Computed values

We ran rev-vdW-DF2//r²SCAN+rVV10 on the reaction HF(g) → F(surface) + 1/2 H2(g) on initially bare Al(100), after adsorbing 3.1 F per nm² (1.27 nm² cell) (remark: r2SCAN+rVV10 missed its lab check; a rebuilt layer, which a real surface needn't reach) and found that its mean reaction energy between zero coverage and this coverage is -1.74 eV.
We ran r²SCAN+rVV10 on the reaction 1/2 F2(g) → F(surface) on F-covered GaN(10-10) at a coverage of 6.1 F atoms/nm², starting from the clean surface (lateral cell area of 0.99 nm²) (remark: not checked against measurements; a rebuilt layer, which a real surface needn't reach) and found that its mean reaction energy between zero coverage and this coverage is -3.33 eV and its interval-averaged reaction energy (coverage from 2.0/nm² to the current coverage) is -3.45 eV.
When the reaction H(surface) + HBr(g) → Br(surface) + H2(g) on partially Br-substituted Si(100)-(2×1):H (one H per dimer atom, 3.4 H nm⁻² exchanged for Br) (lateral cell area of 1.18 nm²) is calculated with rev-vdW-DF2//r²SCAN+rVV10 (remark: r2SCAN+rVV10 missed its lab check on metals), the mean reaction energy between zero coverage and this coverage is -0.91 eV and the interval-averaged reaction energy (coverage from 1.7/nm² to the current coverage) is -0.91 eV.
We ran RPBE//r²SCAN+rVV10 on the reaction 1/2 S2(g) → S(surface) on initially clean Cu(110) after adsorption of 1.4 S atoms per nm² (lateral cell area of 0.72 nm²) (remark: r2SCAN+rVV10 missed its lab check) and found that its mean reaction energy between zero coverage and this coverage is -1.96 eV.
We ran HSE06//r²SCAN+rVV10 on the reaction S(surface) + 1/2 Cl2(g) → Cl(surface) + 1/2 S2(g) on 2D MoS₂ (one monolayer thick) after swapping 2.9 S atoms per square nanometre for Cl (lateral cell area of 1.40 nm²) (remark: not checked against measurements) and found that its mean reaction energy between zero coverage and this coverage is 1.68 eV.
When the reaction HF(g) → HF(surface, split or whole) on HF-treated Al₂O₃(0001) (alpha phase, bare before treatment, 0.7 molecules adsorbed per nm²) (lateral cell area of 1.37 nm²) is calculated with rev-vdW-DF2//r²SCAN+rVV10 (remark: not checked against measurements), the mean reaction energy between zero coverage and this coverage is -2.28 eV.
We ran r²SCAN+rVV10 on the reaction 1/2 Cl2(g) → Cl(surface) on Cl/O/Mo(110) (10.7 Cl nm⁻² adsorbed after ½ ML O in threefold hollows with 2×1 order) (lateral cell area of 1.12 nm²) (remark: this method missed its lab check; a rebuilt layer, which a real surface needn't reach) and found that its mean reaction energy between zero coverage and this coverage is -1.75 eV and its interval-averaged reaction energy (coverage from 7.2/nm² to the current coverage) is -0.91 eV.
When the reaction 1/2 Br2(g) → Br(surface) on initially bare TiN(100), after adsorbing 8.4 Br per nm² (0.71 nm² cell) is calculated with r²SCAN+rVV10 (remark: not checked against measurements), the mean reaction energy between zero coverage and this coverage is -1.90 eV and the interval-averaged reaction energy (coverage from 5.6/nm² to the current coverage) is -1.13 eV.
When the reaction O(surface) + H2S(g) → S(surface) + H2O(g) on rearranged form of bare monoclinic HfO2(001), after replacing 2.8 O per nm² by S (1.05 nm² cell) is calculated with HSE06//r²SCAN+rVV10 (remark: not checked against measurements), the mean reaction energy between zero coverage and this coverage is -0.24 eV and the interval-averaged reaction energy (coverage from 0.9/nm² to the current coverage) is -0.21 eV.
We ran r²SCAN+rVV10 on the reaction OH(surface) + 1/2 Cl2(g) → Cl(surface) + 1/2 O2(g) + 1/2 H2(g) on hydroxylated β-Ga2O3(010), with 5.8 terminal OH and 5.8 bridging OH per nm², after replacing 11.6 OH per nm² by Cl (1.37 nm² cell) (remark: not checked against measurements; a rebuilt layer, which a real surface needn't reach) and found that its mean reaction energy between zero coverage and this coverage is 1.52 eV.
We ran RPBE//r²SCAN+rVV10 on the reaction Cl(g) → Cl(surface) on Cl-covered GaAs(110) at a coverage of 1.5 Cl atoms/nm², starting from the clean surface (lateral cell area of 1.35 nm²) (remark: r2SCAN+rVV10 missed its lab check on metals) and found that its mean reaction energy between zero coverage and this coverage is -2.57 eV.
We ran HSE06//r²SCAN+rVV10 on the reaction HBr(g) → HBr(surface, split or whole) on TiO₂(110) (rutile, initially clean) + 5.2 HBr(ads) per nm² (lateral cell area of 1.15 nm²) (remark: not checked against measurements; its electronic state is in doubt; sensitive to the slab's thickness) and found that its mean reaction energy between zero coverage and this coverage is -0.46 eV and its interval-averaged reaction energy (coverage from 3.5/nm² to the current coverage) is 0.58 eV.
When the reaction H(g) → H(surface) on clean p(2×2)-reconstructed Ge(100) surface with asymmetric (buckled) dimers after uptake of 3.1 H atoms/nm² (lateral cell area of 1.28 nm²) is calculated with RPBE//r²SCAN+rVV10 (remark: r2SCAN+rVV10 missed its lab check on metals), the mean reaction energy between zero coverage and this coverage is -2.64 eV.
When the reaction N(surface) + 3/2 F2(g) → 3 F(surface) + 1/2 N2(g) on initially pristine (10-10) surface of β-Si₃N₄ in which 0.8 nitrogen atoms per nm² have each been exchanged for 3 F (lateral cell area of 1.32 nm²) is calculated with RPBE//r²SCAN+rVV10 (remark: not checked against measurements; a rebuilt layer, which a real surface needn't reach), the mean reaction energy between zero coverage and this coverage is -15.87 eV.
We ran rev-vdW-DF2//r²SCAN+rVV10 on the reaction 1/2 S2(g) → S(surface) on initially clean Ir(111) after adsorption of 3.9 S atoms per nm² (lateral cell area of 0.76 nm²) (remark: r2SCAN+rVV10 missed its lab check) and found that its mean reaction energy between zero coverage and this coverage is -3.03 eV and its interval-averaged reaction energy (coverage from 1.3/nm² to the current coverage) is -3.00 eV.
We ran r²SCAN+rVV10 on the reaction O(surface) + Cl2(g) → 2 Cl(surface) + 1/2 O2(g) on chlorine-modified amorphous InGaZnO₄ (bare starting surface, 3.4 substitutions/nm², each replacing one O with 2 Cl) (lateral cell area of 1.16 nm²) (remark: not checked against measurements; a rebuilt layer, which a real surface needn't reach; one patch of a glass that a learned potential made) and found that its mean reaction energy between zero coverage and this coverage is -2.00 eV.
When the reaction 1/2 Br2(g) → Br(surface) on initially bare Si0.5Ge0.5(100), with buckled dimers (p(2×2)), after adsorbing 4.9 Br per nm² (1.23 nm² cell) is calculated with RPBE//r²SCAN+rVV10 (remark: r2SCAN+rVV10 missed its lab check on metals; one random arrangement of the alloy), the mean reaction energy between zero coverage and this coverage is -1.69 eV and the interval-averaged reaction energy (coverage from 3.3/nm² to the current coverage) is -1.50 eV.
When the reaction 1/2 H2(g) → H(surface) on rearranged form of bare C54-TiSi2(001), after adsorbing 3.8 H per nm² (lateral cell area of 1.57 nm²) is calculated with r²SCAN+rVV10 (remark: not checked against measurements), the mean reaction energy between zero coverage and this coverage is -0.22 eV and the interval-averaged reaction energy (coverage from 0.6/nm² to the current coverage) is -0.19 eV.
When the reaction HCl(g) → HCl(surface, split or whole) on reconstructed hydroxylated (0001) surface of hexagonal La₂O₃, carrying OH groups, following adsorption of 5.0 HCl per nm² (lateral cell area of 1.20 nm²) is calculated with RPBE//r²SCAN+rVV10 (remark: not checked against measurements; a rebuilt layer, which a real surface needn't reach), the mean reaction energy between zero coverage and this coverage is -1.33 eV and the interval-averaged reaction energy (coverage from 3.3/nm² to the current coverage) is -0.77 eV.
When the reaction N(surface) + 3/2 F2(g) → 3 F(surface) + 1/2 N2(g) on AlN(10-10) from a bare start, with 3.2 N per nm² substituted, each by 3 F (lateral cell area of 0.93 nm²) is calculated with r²SCAN+rVV10 (remark: not checked against measurements), the mean reaction energy between zero coverage and this coverage is -13.65 eV.
We ran rev-vdW-DF2//r²SCAN+rVV10 on the reaction O(surface) + F2(g) → 2 F(surface) + 1/2 O2(g) on MgO(111) pre-fluorinated to 13.1 bridging F/nm², with 6.6 O/nm² subsequently replaced at 2 F per O (lateral cell area of 0.92 nm²) (remark: not checked against measurements; a rebuilt layer, which a real surface needn't reach) and found that its mean reaction energy between zero coverage and this coverage is -4.67 eV.
When the reaction HCl(g) → HCl(surface, split or whole) on restructured amorphous SiO₂ surface bearing OH groups following uptake of 2.8 HCl per nm² (lateral cell area of 1.45 nm²) is calculated with RPBE//r²SCAN+rVV10 (remark: not checked against measurements; a rebuilt layer, which a real surface needn't reach; one patch of a glass that a learned potential made), the mean reaction energy between zero coverage and this coverage is -0.18 eV and the interval-averaged reaction energy (coverage from 1.4/nm² to the current coverage) is -0.06 eV.
We ran RPBE//r²SCAN+rVV10 on the reaction Br(g) → Br(surface) on Br-covered NiAl(110) at a coverage of 8.7 Br atoms/nm², starting from the clean surface (lateral cell area of 0.92 nm²) (remark: r2SCAN+rVV10 missed its lab check) and found that its mean reaction energy between zero coverage and this coverage is -2.25 eV.
When the reaction HF(g) → HF(surface, split or whole) on HF-treated bixbyite Y₂O₃(111) (bare before treatment, 0.5 HF/nm² adsorbed) (lateral cell area of 1.94 nm²) is calculated with rev-vdW-DF2//r²SCAN+rVV10 (remark: not checked against measurements), the mean reaction energy between zero coverage and this coverage is -2.82 eV.